Simulation summary

Compound & Space group & Case & Theory & E$_{surf}$ [J m⁻²] \\
\hline
(110)-oriented GaNiO$_{3}$ surface & R$\bar{3}$, rhombohedral & thickness t = 8.0 Å & PBEsol & 1.58 \\
ScPdCu & Cmcm & (100) surface, 6.4 Å film & r2SCAN & 1.54 \\